DFT results

Compound  Space group  Functional  Reuss bulk modulus at 300 K by r2SCAN [GPa]
Hf$_3$MgN  Cmcm  r²SCAN, Reuss's bound at 300 K  114.9
MgTb$_2$BaO$_5$  Pnma  r²SCAN, Reuss's bound at 300 K  130.0
spinel zinc cobaltite  -  r²SCAN, Reuss's bound at 300 K  221.8
MgZnO2  P3m1  r²SCAN, Reuss's bound at 300 K  131.7
Zr$_3$O  R32  r²SCAN, Reuss's bound at 300 K  135.9
olivine-type Cd2GeO4  Pnma  r²SCAN, Reuss's bound at 300 K  109.7
SnGaNi  F-43m  r²SCAN, Reuss's bound at 300 K  99.9
Ni$_8$ZrYB$_2$  P6/mmm  r²SCAN, Reuss's bound at 300 K  179.2